Computed values

Calculations on orthorhombic stannous tungstate (element: Li) with the filling of voids (r²SCAN) yield a moles of Li atoms taken up per mole of host formula units of 0.5.

With the filling of voids (a learned potential's choice of filling), we obtain for ZnCoFe4O8 (R3m) (element: Li) a moles of Li atoms taken up per mole of host formula units of 2.